First-principles data

LaCrF₆ [#225] | PBEsol+U | VRH shear modulus G 30.14 GPa | Hill-averaged Young's modulus 80.89 GPa | stiffness matrix element C11 221.3 GPa | stiffness matrix element C12 17.46 GPa | stiffness matrix element C44 8.97 GPa | largest single-site spin moment (m_max) 2.823 μB
CaAuGa [C2/m], (001) surface, 10.7 Å film | HSE06 | workfunction 2.96 eV
Ag₂GeSTe₂ [#36], (100) surface plane, 6.5 Å thick film | HSE06 | computed Eg^dir 1.805 eV
In₃Ga₄As₂Sb₅ [#1], Ge(As) defect (next to 3 Ga and 1 In), 1-in-4 replacement | PBEsol (remark: doubtful) | substitution energy E_sub 0.65 eV
Zr₃Ni₄Si₄ [#71] | r2SCAN | V/N 14.2 A^3/atom
ordered Hf₀.₅Zr₀.₂₅Ti₀.₂₅Se₂ [#10], two-dimensional (2D) nanosheet, 1L nanosheet | r2SCAN | computed Eg^dir 0.400 eV
Sc₂C₃N₆ [#155] | r2SCAN | ΔEf -0.87 eV/atom
TiTe (titanium(II) telluride) [#62], (100) surface plane, 10.1 Å thick film | r2SCAN | mean nearest-neighbor separation 2.749 Å | extent of the slab's atomic coordinates along the surface normal 9.759 Å | minimum interatomic distance 2.688 Å
HgCN₂ (mercuric cyanamide) [#14], Cu(Hg) defect, 1-in-8 replacement | r2SCAN+rVV10 | total spin magnetic moment of the cell 1 μB | largest single-site spin moment (m_max) 0.568 μB
TiCo₄Ge₆, film with its surfaces parallel to the (100) planes, film thickness ~9 Å, plane indexed on the ordered lattice | r2SCAN | electronic DOS in a window of about ±0.2 eV centered on the Fermi energy 0.408 states/eV per atom | spin polarisation in the vicinity of the Fermi level 8.60 % | largest single-site spin moment (m_max) 1.682 μB
TiNiAl₅ [#123] | HSE06 | electronic DOS in a window of about ±0.4 eV centered on the Fermi energy 0.353 states/eV per atom
GaGe₂Bi [#122], (110) surface plane, 8.5 Å thick film | r2SCAN+SOC | surface energy γ 0.67 J/m2
IrAl₆Si₂ [#157], Pt(Ir) defect, 1-in-6 replacement | LDA (remark: doubtful: it includes the strain energy of another functional's geometry) | substitution energy E_sub -0.01 eV
CuV₂F₁₂ [#2] | HSE06+D3(BJ) | magnetization M 0.07 μB/atom
IrCu [#129], (001) surface plane, 14.0 Å thick film | HSE06 | computed electronic band gap 0.00 eV
NbMoSi [Pnma], (001) surface, 16.1 Å film | HSE12s | electronic DOS in a window of about ±0.2 eV centered on the Fermi energy 0.614 states/eV per atom
CaCuP2 [Cmcm], (001) surface, 12.8 Å film | LDA (remark: doubtful: the cells may differ in a second way, such as a distortion that only some of them made, so their differences needn't come from the stated change) | electronic DOS in a window of about ±0.2 eV centered on the Fermi energy 0.180 states/eV per atom
ordered Cd₀.₅Zn₀.₅S₀.₇₅Se₀.₂₅ [#42], Cu(Zn) defect, doped with 10% copper | LDA (remark: doubtful: the moment doesn't fit the electron count, so bands are partly filled on this k-mesh) | total spin magnetic moment of the cell 0.726 μB | largest single-site spin moment (m_max) 0.225 μB
Ru4FeAl3 [P4/mmm] | PBEsol+DMFT | largest persistent d-electron local moment in the paramagnet 2.319 μB | highest instantaneous on-site magnetic moment of the d electrons 2.638 μB
TiNi₂Al₅ [#139], Cᵢ⁰ defect, 32-atom host supercell | PBEsol | electronic DOS in a window of about ±0.4 eV centered on the Fermi energy 0.322 states/eV per atom
Ba₃Ag₄Sn₂ [#12], (010) surface plane, 4.8 Å thick film | r2SCAN | electronic DOS in a window of about ±0.2 eV centered on the Fermi energy 0.572 states/eV per atom
Ba3SiCl2 [Immm], Te substituting for Cl, 1 in 10 | PBEsol+D3 | computed gap between the highest occupied and lowest unoccupied levels 0.000 eV
K2NaIrH6 [Fm-3m], (110) surface, 11.3 Å film | HISS | computed electronic band gap 3.77 eV
ordered Zr₀.₅Ti₀.₅NiGe [#115] | MS-PBEl | ΔE_mix vs. F-43m TiNiGe and F-43m ZrNiGe 19.12 meV per atom